CoIn$_{2}$GeO$_{6}$ in R3, #146 was studied in r2SCAN+U shifted to the HSE06 gap, where its index of refraction at 589 nm for light polarized perpendicular to the c-axis equals 2.08 and its real part of the refractive index for E ∥ c at 589 nm equals 2.02.